With DFT (r2SCAN), we obtain for CsPO3 [C2221] a magnetic moment of 0.00 μB per atom. With DFT-PBE, we obtain for inverse Heusler Fe2RhGe a formation energy of -0.20 eV per atom.